DFT results

Q: What does PBEsol give for K2AlO2F (P-3m1)?
A: The atomic volume is 12.6 A^3/atom.

Task: estimate the PBEsol result for PdIn2 (I4/mcm) (+0.8% isotropic strain within the (100) plane).
Answer: atomic volume 20.2 A^3/atom